First-principles data

| formula | system | theory | remark | energy of the transition state less that on the clean surface, both relative to the gas [eV] |
|---|---|---|---|---|
| reaction Ru(C2H5)Cp(CO)2* → Ru(C2H5)(CO)2* + (Cp)* on Ru(0001) precovered with 10.1 H per nm² | 1.59 nm² cell | optB88-vdW//rev-vdW-DF2 | the same calculation in rev-vdW-DF2 missed its lab check on clean surfaces' barriers; the barrier may be too high, as the path starts above the reactants' lowest state; the search may have missed a lower arrangement of the layer; DFT didn't follow the whole path; the clean surface's value is doubtful | 1.11 |